Simulation summary

* zincblende aluminium phosphide (F-43m), -1.2% isotropic strain within the (001) plane: r2SCAN meta-GGA V/N 20.2 Å^3/atom